gaseous [MoI4]2; PBE0-D3(BJ) (remark: a ground state's spin is unsure); energy of the broken-symmetry singlet relative to the quintet 0.9 kJ/mol